At the optB88-vdW//rev-vdW-DF2 level, *HCOOH → *CHOH + *O on Mo(110) predosed with fluorine to 7.1 atoms nm⁻² (simulation cell of 1.12 nm² in the surface plane) (remark: the same calculation in rev-vdW-DF2 missed its lab check on clean surfaces' barriers; the layer rearranges into a higher form than its reference, and a lower one may exist; the barrier may be too high, as the path starts above the reactants' lowest state) shows an E_a from the adsorbed reactant of 0.42 eV and a reverse activation barrier from the separately adsorbed products of 1.09 eV.
At the rev-vdW-DF2 level, CH3CH* dissociation to CH3C* + H* at the (111) surface of rhodium (remark: this method missed its lab check) shows an E_a from the adsorbed reactant of 0.02 eV.
At the rev-vdW-DF2 level, the reaction cyclo[C(CH2CH3)CH2CH2CHCHCH]* → cyclo[C(CH2CH3)CH2CHCHCHCH]* + H* on Ru(10-11) (remark: this method missed its lab check) shows an E_a from the adsorbed reactant of 0.01 eV and a saddle-point energy with respect to the gaseous reactant of -2.83 eV.